First-principles data

## Pd2Ge (I4/mmm), neutral antisite Pd on the Ge sublattice, 24-atom supercell, Pd-rich conditions
HSE06 results
remark: doubtful: it includes the strain energy of another functional's geometry
defect formation energy: 0.32 eV

## Au2Cu3InSn6 (R-3), neutral In-on-Au antisite, 24-atom cell, from the pure elements
optB86b-vdW results
remark: doubtful: it includes the strain energy of another functional's geometry
defect formation energy: 0.77 eV

## Y3IrPd2Al3 (P31m), neutral antisite Al on the Y sublattice, 27-atom cell, μi = μi(pure element)
HSE06 results
remark: doubtful: it includes the strain energy of another functional's geometry
defect formation energy: 1.01 eV

## In6GaP4As3 (P1), neutral In-on-P antisite (site 3 of 4), 28-atom cell, from the pure elements
PBEsol results
defect formation energy: 2.18 eV